Simulation summary

RPBE//r2SCAN+rVV10 run on geminal-silanol-terminated α-quartz SiO2(0001) (9.7 OH nm⁻²), etch step (*O)2SiF2 + MeOH(g) → (*O)SiF2(OCH3) + *OH (MeOH breaking the Si-O back bond), computational cell spanning 1.44 nm² in the surface plane (remark: r2SCAN+rVV10 missed its lab check on barriers; a higher saddle may lie on the way) finished: forward barrier from the adsorbed state = 1.65 eV, TS energy relative to isolated reactants = 1.34 eV, reverse barrier height = 0.88 eV
ωB97M-V//r2SCAN+rVV10 run on Si(001)-(2×1):H, reaction Si2H6(g) + H* → Si2H5* + H2(g) (exchange with a surface group; the molecule's Si atom gives one of its own H atoms to the leaving group, and takes the surface's) at a surface Si atom, cell cross-section 2.36 nm² parallel to the surface (remark: not checked against measurements) finished: Ea (relative to the adsorbed state) = 2.33 eV, ETS relative to separated reactants = 1.84 eV, activation energy of the reverse reaction starting from the adsorbed products = 2.21 eV, max(Ej − Ei) over all states i and later states j of the reaction path, including the desorbed state = 2.33 eV